Task: estimate the vdW-DF2 result for Ga3Mg3O14SbSi2 (P321).
Answer: theoretical electronic band gap 2.98 eV

Q: What does AM05 give for MoN (Pnma) (-2.4% uniaxial strain along [001], other dimensions held)?
A: The theoretical electronic band gap is 0.00 eV.
As measured, unstrained MoN (hexagonal, ordered, P63mc) has a band gap of 0 eV (a metal, no gap).

Task: estimate the HSE06 result for Ba2ZnAl (Imm2) (-0.75% biaxial strain in the (100) plane).
Answer: theoretical electronic band gap 0.00 eV

Task: estimate the PBE0 result for BCuHgSe4Zn (I-4).
Answer: theoretical electronic band gap 1.95 eV